Computed values

Crystal; Space group; Method; Volume [Å3/atom]
SiGe; Cm, monoclinic; Tersoff (force field); 21.3